First-principles data

Co$_3$Cs$_2$KSe$_6$ in C2/m, (100) in-plane biaxial strain of -2.4%
functional: r2SCAN
minimum optical phonon frequency ω$_{min}$ at the Γ point (imaginary modes negative): 58.75 1/cm